Calculated properties

* Ca2Zr7O16 in R-3, (01-12) surface, ending in O over O and Zr, from the bulk band edges: DFT-HSE06 ionization potential 6.95 eV
* beta-silicon nitride, Al–Ti defect pair (AlSi–TiSi): DFT-HSE06 (remark: shallow levels aren't counted) highest stable charge 0 e, lowest stable charge -2 e
* YPt2Si2 in P4/nmm, (112) surface, ending in PtSi over Y2Pt2Si2: DFT-r2SCAN surface energy 1.30 J/m2
* half-Heusler yttrium palladium bismuthide (111), Bi termination above Pd, from the bulk band edges: DFT-r2SCAN ionization potential 4.69 eV
* dibarium silicide (100) in Pnma, Ba termination above Ba and 2 Si, from the bulk band edges: DFT-HSE06 (remark: The ionisation energy lies outside the usual range, so it may be wrong) electron affinity 1.54 eV
* BiAg$_3$O$_3$ in I4$_1$, substitutional Sn impurity at the Bi site (SnBi), 8b position, fractional coordinates 0.1, 0.78, 0.63: r2SCAN with HSE06 band edges zero phonon line (hole capture at charge -1) 1.42 eV, relaxation energy (hole capture at charge -1) 0.48 eV, mean phonon energy (hole capture at charge -1) 30 meV, lower bound on the Huang Rhys factor (hole capture at charge -1) 16.0, classical barrier to nonradiative capture (hole capture at charge -1) 0.47 eV, emission peak if radiative (hole capture at charge -1) 0.94 eV
* Ni7PdSi8 in P-1, (-111) surface, ending in Ni2Si2 over Ni2Si2 and 2 Si: DFT-r2SCAN tensile surface stress averaged over directions 1.7 N/m
* ZnTmCsSe$_3$ in Cmcm, Cs-on-Tm antisite defect (CsTm): r2SCAN+rVV10 with HSE06 band edges (remark: further charges may be stable; 4f levels left out) transition level above valence band (-1/-2) 1.25 eV, transition level below conduction band (-1/-2) 1.82 eV
* kesterite AgCuZnSnSe4, substitutional praseodymium impurity at the silver site: r2SCAN+rVV10 with HSE06 band edges (remark: further charges may be stable) unpaired electrons outside 4f shells (charge +2) 0.00, unpaired electrons outside 4f shells (charge +1) 1, unpaired electrons outside 4f shells (charge 0) 0.00
* Cu2CdSiSe3S in Cm, V on Cu's site: r2SCAN with HSE06 band edges zero phonon line (electron capture at charge +2) 1.27 eV, relaxation energy (electron capture at charge +2) 0.23 eV, mean phonon energy (electron capture at charge +2) 28 meV, lower bound on the Huang Rhys factor (electron capture at charge +2) 8.0, classical barrier to nonradiative capture (electron capture at charge +2) 1.22 eV, emission peak if radiative (electron capture at charge +2) 1.05 eV
* β-gallium oxide, C–Ca defect pair (CO–CaGa): PBE0 (remark: the host may rearrange around C_O–Ca_Ga(+1)) transition level above valence band (+1/0) 3.34 eV
* ZnCdS$_2$ in Pna2$_1$, substitutional Ni impurity at the Zn site (NiZn): r2SCAN with HSE06 band edges unpaired electrons (charge +1) 3, unpaired electrons (charge 0) 2, unpaired electrons (charge -1) 1
* Y0.125Gd0.875TiO3 in Pnma, random alloy: r2SCAN+U mixing energy 0.3 meV/atom, interaction parameter 0.012 eV per shared site, net spin moment 1.02 μB/atom, density 6.87 g/cm³, volume above Vegard's law 0.0 %
* InIrCoZr in F$\bar{4}$3m: DFT-r2SCAN volume 16.6 Å³/atom
* monoclinic indium tantalate, In-on-Ta antisite defect (InTa), at the chemical potential limit most favorable to the defect: r2SCAN with HSE06 band edges (remark: further charges may be stable) formation energy with Fermi level at valence band top (charge 0) 4.11 eV, formation energy with Fermi level at valence band top (charge -1) 5.03 eV, formation energy with Fermi level at valence band top (charge -2) 6.82 eV
* antimony trioxide in Pccn, interstitial O (O$_{i}$), at the chemical potential limit most favorable to the defect: r2SCAN with HSE06 band edges (remark: further charges may be stable) formation energy with Fermi level at valence band top (charge 0) 1.21 eV, formation energy with Fermi level at valence band top (charge -2) 4.37 eV
* AlCuGeS$_4$ in I$\bar{4}$, substitutional Cr impurity at the Cu site (CrCu): DFT-HSE06 (remark: further charges may be stable) transition level above valence band (+1/0) 1.46 eV, transition level below conduction band (+1/0) 1.51 eV, transition level above valence band (0/-1) 2.93 eV, transition level below conduction band (0/-1) 0.05 eV
* Y3Rh3Ga8 in Immm, (001) surface, ending in YGa2 over 2 Ga: DFT-r2SCAN work function 3.99 eV
* ZnErCsSe$_3$ in Cmcm, substitutional F impurity at the Se site (FSe), Wyckoff position 8f (0, 0.38, 0.56): r2SCAN+rVV10 with HSE06 band edges (remark: 4f levels left out) transition level above valence band (+1/-1) 2.08 eV, transition level below conduction band (+1/-1) 0.97 eV
* GaAuZr (10$\bar{1}$0) in P$\bar{6}$m2, Ga termination above Zr and, on the other side, Au termination above Zr: DFT-r2SCAN mean surface energy 1.95 J/m², mean tensile surface stress averaged over directions 3.3 N/m
* magnesium antimonate (100) in P4$_2$/mnm, 3 O termination above MgSb$_2$: DFT-r2SCAN calculated gap at face 2.11 eV
* tetragonal strontium stannate (100), O termination above SrSnO: DFT-r2SCAN filled surface states above valence top 0.44 eV, empty surface states below conduction bottom 0.20 eV, tensile surface stress averaged over directions 0.8 N/m
* SrAu2ZnSn in I-4m2, (112) surface, ending in Au over SrZnSn: DFT-r2SCAN outer atoms move out from slab middle (Au) -0.40 Å
* cadmium sulfide in P6$_3$mc, interstitial Cd (Cd$_{i}$), at the chemical potential limit most favorable to the defect: r2SCAN+rVV10 with HSE06 band edges formation energy with Fermi level in mid gap 0.76 eV
* baddeleyite (zirconia), Al–Ca defect pair (AlZr–CaZr): PBE0 binding energy (positive if they attract) (Al_Zr(-1) + Ca_Zr(-2) → Al_Zr–Ca_Zr(-3)) 0.02 eV
* α-GeTe in R3m, Te vacancy: r2SCAN+rVV10 with HSE06 band edges zero phonon line (hole capture at charge +1) 0.51 eV, relaxation energy (hole capture at charge +1) 0.13 eV, mean phonon energy (hole capture at charge +1) 13 meV, lower bound on the Huang Rhys factor (hole capture at charge +1) 9.4, classical barrier to nonradiative capture (hole capture at charge +1) 0.29 eV, emission peak if radiative (hole capture at charge +1) 0.38 eV
* InMnF$_3$ (010) in P$\bar{1}$, F termination above In: r2SCAN+U+rVV10 calculated gap at face 1.54 eV
* copper metaborate CuB2O4 (110), O-terminated, with CuBO beneath, from the bulk band edges: DFT-r2SCAN electron affinity 6.10 eV
* baddeleyite-type hafnium oxide, Si–Y defect pair (SiHf–YHf): PBE0 transition level above valence band (0/-1) 1.37 eV
* α-quartz silica in P3$_2$21, C–N defect pair (CSi–NO): DFT-HSE06 (remark: shallow levels aren't counted) lowest stable charge -1 e
* Bi2Mo3O12 in P21/c, Bi vacancy, site 4e at 0.09 0.13 0.42: r2SCAN with HSE06 band edges (remark: further charges may be stable) transition level above valence band (+3/+2) 0.16 eV, transition level below conduction band (+3/+2) 3.53 eV, transition level above valence band (+2/+1) 0.74 eV, transition level below conduction band (+2/+1) 2.94 eV, transition level above valence band (+1/-3) 1.12 eV, transition level below conduction band (+1/-3) 2.56 eV
* InPtSc (11$\bar{2}$1) in P$\bar{6}$2m, 2 Pt termination above 2 Sc and, on the other side, Pt termination above In: DFT-r2SCAN mean surface energy 1.24 J/m², mean tensile surface stress averaged over directions 1.5 N/m